First-principles data

Q: What does LDA (VWN) give for orthorhombic ordered Mg<sub>0.5</sub>Cd<sub>0.5</sub>Ni<sub>2</sub>Ga (space group Cmmm)?
A: The electronic density of states near the Fermi level (within about 0.2 eV) is 0.575 states/eV per atom.

Task: estimate the r2SCAN result for hexagonal BiSn<sub>2</sub>Cu<sub>6</sub>Sb (space group P-6m2) (remark: doubtful: the k-mesh, or the interpolation on it, may be too coarse).
Answer: electronic density of states near the Fermi level (within about 0.2 eV) 0.312 states/eV per atom

Task: estimate the HSE12s result for tetragonal ordered Ba<sub>0.75</sub>Sr<sub>0.25</sub>Mg (space group P4/mmm) (uniaxial strain ∥ [001]: +3%).
Answer: electronic density of states near the Fermi level (within about 0.2 eV) 0.758 states/eV per atom

Task: estimate the r2SCAN+SOC result for rhombohedral In<sub>3</sub>Rh<sub>4</sub>Sc (space group R-3m) (shear strain of +6.75% between the [1-100] and [0001] directions) (remark: doubtful: the average over energy may be far from the value at the Fermi level itself, and can even change the other way).
Answer: electronic density of states near the Fermi level (within about 0.2 eV) 0.465 states/eV per atom

Q: What does HSE06 give for tetragonal Nb<sub>2</sub>CuSb<sub>3</sub> (space group P-4m2)?
A: The electronic density of states near the Fermi level (within about 0.2 eV) is 0.446 states/eV per atom.

Task: estimate the PBEsol+SOC result for rhombohedral ordered Mg<sub>0.5</sub>Zn<sub>0.5</sub>La<sub>2</sub>Ag (space group R-3m).
Answer: electronic density of states near the Fermi level (within about 0.2 eV) 1.186 states/eV per atom

Task: estimate the r2SCAN result for In4GaAs3Sb2 (space group Imm2) (+1.5% biaxial strain in the (010) plane).
Answer: electronic density of states near the Fermi level (within about 0.2 eV) 0.526 states/eV per atom, strain energy 4.719 meV per atom and half-trace of the in-plane stress tensor (compression negative) 1.958 GPa

Q: What does WC give for trigonal Bi<sub>2</sub>CoO<sub>6</sub> (space group P-31m)?
A: The electronic density of states near the Fermi level (within about 0.2 eV) is 0.409 states/eV per atom, the spin polarisation near the Fermi level is -92.55 % and the largest atomic spin magnetic moment is 2.606 Bohr magnetons.

Q: What does HISS give for hexagonal Hf<sub>4</sub>C<sub>2</sub>GeZn (space group P-6m2)?
A: The electronic density of states near the Fermi level (within about 0.2 eV) is 0.285 states/eV per atom.

Task: estimate the optB88-vdW result for orthorhombic Sr<sub>3</sub>C (space group Cmme) (pressurized to 1 GPa).
Answer: electronic density of states near the Fermi level (within about 0.2 eV) 1.010 states/eV per atom

Q: What does PBEsol give for monoclinic NiCu<sub>5</sub>Co<sub>4</sub> (space group P2/m) (+1.6% [100] uniaxial strain, lateral dimensions fixed)?
A: The electronic density of states near the Fermi level (within about 0.2 eV) is 1.116 states/eV per atom, the spin polarisation near the Fermi level is -66.12 %, the largest atomic spin magnetic moment is 1.668 Bohr magnetons, the strain energy is 2.381 meV per atom and the uniaxial tensile stress (negative in compression) is 4.630 GPa.

Task: estimate the PBEsol result for cubic VCaO<sub>3</sub> (space group Pm-3m).
Answer: electronic density of states near the Fermi level (within about 0.2 eV) 0.302 states/eV per atom

Q: What does PBEsol give for hexagonal TiFeAs (space group P-62m)?
A: The electronic density of states near the Fermi level (within about 0.2 eV) is 0.916 states/eV per atom, the spin polarisation near the Fermi level is -27.63 %, the largest atomic spin magnetic moment is 2.021 Bohr magnetons, the MAE per atom (> 0 for easy axis) is 0.023 meV per atom, the MCA energy density (+ easy axis, − easy plane) is 0.267 MJ/m³ and the orbital magnetic moment of the most magnetic element is 0.062 Bohr magnetons.

Q: What does BLYP give for WMo3 (space group P2/m) (+1.5% uniaxial strain along [001])?
A: The electronic density of states near the Fermi level (within about 0.2 eV) is 0.633 states/eV per atom and the average band velocity magnitude at E<sub>F</sub> is 6.936 10⁵ m/s.

Q: What does HSE06 give for orthorhombic InPSTe<sub>2</sub> (space group Imm2) (remark: doubtful)?
A: The electronic density of states near the Fermi level (within about 0.2 eV) is 0.211 states/eV per atom.

Task: estimate the PBEsol result for tetragonal WTi<sub>2</sub>B<sub>2</sub> (space group P4/mbm).
Answer: electronic density of states near the Fermi level (within about 0.2 eV) 0.431 states/eV per atom, Hill-averaged shear modulus G<sub>H</sub> 178.9 GPa, Hill-averaged Young's modulus 431.4 GPa, elastic stiffness constant C<sub>11</sub> 507.1 GPa, elastic stiffness constant C<sub>12</sub> 128.0 GPa and elastic stiffness constant C<sub>13</sub> 129.4 GPa